AlZnMg in Imma, orthorhombic was studied in HISS, where its theoretical energy gap equals 0.00 eV.